DFT results

When the Co-Fe compound Co2Fe3 (No. 12) is calculated with DFT-PBEsol, the average nearest-neighbor distance at the 8-coordinate Co site is 2.425 angstrom.